Calculated properties

- ScAl (space group Pm-3m, No. 221), free-standing 0.76 nm diameter [100] nanowire, 8 atoms per unit cell, composition Al4Sc4: PBEsol on rescaled r2SCAN geometries (remark: this method missed its lab check on elements' work functions) work function Φ 3.65 eV
- gaseous ZnMe(OEt), name: ethoxo(methyl)zinc: binary-encounter-Bethe (BEB) theory on G0W0 levels//ωB97X-D3(BJ) (remark: not checked against measurements) total EI cross section (10 eV) 0.0400 Å², total EI cross section (12 eV) 0.509 Å², total EI cross section (15 eV) 1.70 Å², total EI cross section (20 eV) 4.49 Å², total EI cross section (30 eV) 8.73 Å², total EI cross section (50 eV) 12.5 Å²
- gaseous Si(OMe)3(dmp), name: (3-dimethylaminopropyl)trimethoxysilane: ωB97M-V//ωB97X-D3(BJ) (remark: not checked against measurements) vertical ionisation energy (VIE) 8.05 eV, adiabatic ionisation energy 7.19 eV
- non-crystalline GeSe, reaction Ge-Ge + H2 → Ge-H + H-Ge of one molecule with one Ge-Ge bond, at one 2.52 Å bond picked as typical, with the attacked Ge bonded to 4 Ge, and the leaving Ge to 2 Se and 2 Ge at angles of 85°, 114° and 120° to the bond: r2SCAN on r2SCAN+rVV10 geometries (remark: the same calculation in r2SCAN+rVV10 missed its lab check on reaction energies; a learned potential made the glass; other bonds change too) net reaction energy E_rxn (reference: molecule in vacuum and empty glass matrix, negative values favorable) 0.96 eV